Computed values

crystal  space group  method  atomic volume [Å^3/atom]
Hf3Si3N8  R3  PET-OMat-S (machine-learned potential)  11.8